DFT results

Cu in Fm3̄m, substitutional-interstitial Ta-O pair (Ta on the Cu site), 108-site cell, d_pair = 1.91 Å, 4 host neighbors in common, CN(O–Cu) = 5
functional: RPBE on rescaled r2SCAN geometries
remark: not checked against measurements
E_b (positive if bound): 1.043 eV